According to DD-PBE0 on HSE06 geometries, substitutional calcium on the hafnium site next to substitutional tungsten on the hafnium site in m-hafnium oxide (charge +1, spin 1/2, about C1 symmetry, nucleus: W with 7 O at 1.81 to 2.30 Å, part of the defect, 3.76 Å from the atom with the most spin) (remark: transition-metal guests' couplings missed their lab check; this charge is never the stable one; the PAW potential made test molecules' isotropic parts too large; the isotropic part lacks core polarization) has an isotropic component of the ¹⁸³W hyperfine interaction of -0.36 MHz.